Simulation summary

[GGA-PBE] Pb4TeS3 (space group Pm-3m) (remark: doubtful: the cell and its end members may not have kept one structure): energy of mixing from PbS and PbTe in the Fm-3m structure = 71.23 meV/atom
[GGA-PBE] Pb4Te3S (space group Pm-3m) (remark: doubtful: the cell and its end members may not have kept one structure): energy of mixing from PbS and PbTe in the Fm-3m structure = 58.63 meV/atom